Simulation summary

r2SCAN+rVV10 run on amorphous Al2O3 with 7.2 F per nm², C atom (bonded to 3 H and C; one of 2 alike) of intact adsorbed iPrOH, coverage 0.90 per nm² (remark: one small patch, and a learned potential made the glass; the surface is metastable, as it has a lower form) finished: bond length C-H = 1.09 Å, bond length C-C = 1.51 Å, height above the adsorbate-free surface's top heavy atom = 1.0 Å
r2SCAN+rVV10 run on Ir(111), with a quarter layer of O in fcc hollows (2×2), C atom (bonded to 2 H and 2 C; one of 2 alike) of intact adsorbed (1,3-cyclohexadiene)(methylcyclopentadienyl)iridium, coverage 0.98 per nm² finished: bond length C-H = 1.10 Å, shortest bond length C-C = 1.51 Å, longest bond length C-C = 1.53 Å, height above the adsorbate-free surface's top heavy atom = 2.5 Å
r2SCAN+rVV10 run on bare a-InGaZnO4, C atom (bonded to 3 H and Al; one of 2 alike) of intact adsorbed AlMe2Cl, θ = 0.86 nm⁻² (remark: one small patch, and a learned potential made the glass; at best metastable, as a reacted form is lower) finished: bond length C-H = 1.09 Å, bond length C-Al = 1.94 Å, height above the adsorbate-free surface's top heavy atom = 2.5 Å
r2SCAN+rVV10 run on bare AlN(10-10), C atom (in C3H9Si; bonded to 3 H and Si, and to Al of the surface) of reacted SiMe3Cl (split into C3H9Si (on Al and N) and Cl (on Al)), coverage 1.08 per nm² (remark: other products may be lower) finished: bond length C-H = 1.10 Å, bond length C-Si = 1.95 Å, bond length C-Al (to the surface) = 2.26 Å, height above the adsorbate-free surface's top heavy atom = 2.1 Å